Simulation summary

crystal & case & method & remark & onset of the O K-edge absorption (where the cross-section reaches 0.25 Mb) [eV] & centroid of the O K-edge absorption (over 528 to 548 eV) [eV] & peak energy of the O K-edge absorption (1st of 4 peaks) [eV] & peak energy of the O K-edge absorption (2nd of 4 peaks) [eV] & peak energy of the O K-edge absorption (3rd of 4 peaks) [eV] & peak energy of the O K-edge absorption (4th of 4 peaks) [eV] \\
\hline
InGaZnO4 in the amorphous state & O atom (neighbours In at 2.04 Å (which has 4 O), Zn at 2.08 Å (5 O), In at 2.10 Å (6 O)), defect-free, quenched sample 5, 1 eV broadening, energy scale calibrated to ZnO's measured peak & LAK with a full core hole on r²SCAN geometries & such values missed their lab check; a learned potential made the glass & 531.30 & 538.28 & 532.9 & 538.5 & 540.3 & 544.2 \\